Calculated properties

| Crystal | Case | Functional | Remark | Result |
|---|---|---|---|---|
| amorphous InGaZnO4 with a low mass density of 5.24 g cm⁻³ | H atom (neighbours Zn at 1.54 Å (which has 3 O), In at 2.31 Å (6 O); nearest O at 2.47 and 2.55 Å) at an O vacancy holding one H (charge 0; as H on metal; the missing O was bonded to 2 In and 1 Zn; nearest metals In at 1.8 Å, In at 1.9 Å, Zn at 2.2 Å, Zn at 2.5 Å and In at 3.5 Å) | r2SCAN | a learned potential made the glass; this form is never the stable one in HSE06 | integrated s spin density within the atom's PAW sphere 0.003 electrons |
| amorphous GaZnO_x (Ga/Zn = 5/1) | Ga atom (neighbours O at 1.82, 1.84, 1.86 and 1.97 Å; nearest metal Ga at 3.08 Å; 4.47 Å from the defect) at an O vacancy holding one H (charge 0; as H on metal; the missing O was bonded to 3 Ga; nearest metals Ga at 1.8 Å, Ga at 2.0 Å, Ga at 2.1 Å, Ga at 3.2 Å and Ga at 3.4 Å) | LAK on r2SCAN geometries | a learned potential made the glass; it may ionize in a larger cell; this form is never the stable one in HSE06 | integrated s spin density within the atom's PAW sphere 0.010 electrons; α minus β p-electron population in the atom's PAW sphere 0.004 electrons; d-projected spin population within the atomic PAW sphere 0.000 electrons |